First-principles data

At the DFT (r2SCAN) level, a (101)-oriented surface of Pd2LaGe in Pnma (La termination above La and Ge) shows a Δz of surface La (positive away from the slab center) of -0.12 angstrom.
According to DFT (r2SCAN), a (010)-oriented surface of Sc5GeSe5 in C2/m (Sc5GeSe5 termination above Sc5GeSe5) has a Δz of surface Sc (positive away from the slab center) of -0.16 angstrom and a Δz of surface Ge (positive away from the slab center) of 0.09 angstrom.
According to r²SCAN+rVV10, a (010)-oriented surface of InCdAgS3 in Cm (InCdAgS3 termination above InCdAgS3) has a Δz of surface Ag (positive away from the slab center) of -0.60 angstrom, a Δz of surface Cd (positive away from the slab center) of -0.48 angstrom and a Δz of surface In (positive away from the slab center) of -0.49 angstrom.
At the r²SCAN+U level, a (100)-oriented surface of Mn3Ca2O8 in C2/m (Ca termination above 4 O) shows a Δz of surface Ca (positive away from the slab center) of -0.37 angstrom.
At the DFT (r2SCAN) level, a (100)-oriented surface of Ga3PdMg3 in C2/m (a half-occupied layer of Mg termination above Pd) shows a Δz of surface Mg (positive away from the slab center) of -0.06 angstrom.
According to DFT (r2SCAN), the (110) surface of BaYF5 in C2/c (ending in F over Ba) has a Δz of surface F (positive away from the slab center) of -0.19 angstrom.
According to DFT (r2SCAN), a (0001)-oriented surface of ZnYPO in R-3m (Zn termination above P) has a Δz of surface Zn (positive away from the slab center) of -0.25 angstrom.
At the DFT (r2SCAN) level, a (101)-oriented surface of alpha-potassium acid fluoride (a half-occupied layer of K termination above F) shows a Δz of surface K (positive away from the slab center) of -0.09 angstrom.